compound  symmetry  case  measured  method  remark  formation energy [eV/atom]
V-Mo compound VMo2  Cmcm  -  -  DFT (LDA)  doubtful: it includes the strain energy of another functional's geometry  -0.1
SrCa3Si2 (strontium calcium silicide)  Pmc21  -  -  DFT-HSE06  -  -0.5
MnCoFe6Ni16  Cmmm  -  -  DFT-r2SCAN  -  -0.1
SnGeSe4  P2/m  -  -  r²SCAN+D3(BJ)  -  -0.3
Ag-Cu compound Ag7Cu2  C2/m  -  -  DFT-HSE06  doubtful: it includes the strain energy of another functional's geometry  0.0
Ga7AlTe3Se5  P3m1  -  -  MACE-MPA-0+D3(BJ) (machine-learned potential)  -  -0.5
ScSbSe3  R3m  -  -  r²SCAN+D3(BJ)  -  -1.1
K3NaAu2As2 (potassium sodium gold arsenide)  Pm  -  -  DFT (LDA)  doubtful: it includes the strain energy of another functional's geometry  -0.5
TaV3Ga2C2 (tantalum vanadium gallium carbide)  P3m1  -  -  TM  doubtful: it includes the strain energy of another functional's geometry  -0.6
SnPt3S4Se4  Cm  sheet, 1 layer  -  DFT (LDA)  doubtful: it includes the strain energy of another functional's geometry  -0.4
In-Ni-Bi compound InNiBi  F-43m  -  -  MACE-MPA-0 (machine-learned potential)  -  -0.1
V2MoSe6 (vanadium molybdenum selenide)  C2/m  2D sheet, 1-layer-thick film  -  DFT-r2SCAN  doubtful: it includes the strain energy of another functional's geometry  -0.7
Cr-Co-Ru compound Cr12CoRu3  Fm-3  -  -  DFT-r2SCAN  -  0.3
Zr2TaRh  P4/mmm  -  -  DFT (LDA)  doubtful: it includes the strain energy of another functional's geometry  -0.4
InCuHfS3  P21/m  -  -  PET-OMat-S (machine-learned potential)  -  -1.0
HgZnCd2S4 (mercury zinc cadmium sulfide)  Amm2  -  -  WC  -  -0.7
Cs-Cu-Bi compound Cs5CuBi2  R-3m  -  -  DFT-HSE06  -  -0.4
Rb5CuSb2 (rubidium copper antimonide)  R-3m  -  -  optB88-vdW  -  -0.5
MgPb2SnSe4 (magnesium lead tin selenide)  C2/m  -  -  TM  doubtful: it includes the strain energy of another functional's geometry  -0.7
BaSrSnBiO6  F-43m  -  -  DFT-HSE06  doubtful: it includes the strain energy of another functional's geometry  -2.0
Ba4Si3GeN8  P-4  -  -  PBEsol+D3(BJ)  doubtful: it includes the strain energy of another functional's geometry  -1.1
α-SrSiO3  C2/c  -  formation enthalpy -3.219 eV/atom (single crystal, 298 K)  BEEF-vdW  doubtful: it includes the strain energy of another functional's geometry  -3.1
V-W compound VW  P4/nmm  -  -  DFT (LDA)  doubtful: it includes the strain energy of another functional's geometry  -0.1
In3GaTe2Se2  Pm  -  -  DFT (LDA)  doubtful: it includes the strain energy of another functional's geometry  -0.4